formula, symmetry, theory, result
Zr₂SbN, P6₃/mmc, r2SCAN, heat of formation -1.25 eV atom⁻¹
Mn₂TiO₆, P1, r2SCAN+U, crystallographic density D_x 4.59 g/cc
LuYB₂O₆, C2/m, r2SCAN0, high-frequency dielectric constant 3.12; min. optical phonon freq. (Γ point) 95 cm⁻¹; highest optical phonon frequency for q → 0 including the nonanalytic term 1260 cm⁻¹
Cu₂MoO₄, C2/c, r2SCAN+U, magnetic moment per atom 0.00 μB per atom
DyCu₂Ge₂, I4/mmm, r2SCAN, elastic shear modulus 62 GPa; tensile modulus 157 GPa
Mg₁₁HgAs₈, I4₁, HSE06, calculated energy gap 1.47 eV
(102)-oriented Cd₂PCl surface, I4̄2d, r2SCAN+rVV10, surface energy σ 0.53 J/m²
K₅AlO₄, Pca2₁, r2SCAN, heat of formation -1.84 eV atom⁻¹